## orthorhombic Ba<sub>2</sub>FeSbS<sub>5</sub> (Pnma), T = 300 K
r²SCAN+rVV10 results
frequency below which phonons contribute 50% of κ<sub>L</sub> in 100 nm grains: 37 1/cm
frequency below which phonons contribute 90% of κ<sub>L</sub> in 100 nm grains: 79 1/cm

## monoclinic BaAuO<sub>2</sub> (C2/m), T = 600 K
r²SCAN results
third-order force as a percentage of the second-order force for classical thermal displacements: 28
Γ<sub>4ph</sub> as a percentage of Γ<sub>total</sub> for heat-carrying phonons: 16
percent of lattice heat conduction due to interband phonon tunneling: 14

## rhombohedral CaLaNS (R3m)
r²SCAN results
maximum thickness-shear electromechanical coupling coefficient k²: 11.7 %
highest transverse thin-film piezoelectric coefficient e<sub>31</sub>,f: 1.34 C m⁻²
highest piezoelectric harvester figure of merit: 8.0 GPa

## orthorhombic KCeF<sub>4</sub> (Pnma)
r²SCAN+U results
remark: without LO-TO splitting
highest-frequency Γ mode without LO–TO splitting: 410 1/cm